First-principles data

compound, space group, case, functional, result
AcOBr, "P4/nmm, tetragonal", "Se_Br, 12.5% Se doping", r2SCAN, computed maximum gap around the Fermi energy 3.446 eV; computed electronic gap between occupied and empty levels 0.585 eV
MgZn₄S₄Se, "Imm2, orthorhombic", -, BEEF-vdW, electron band mass 0.18 m0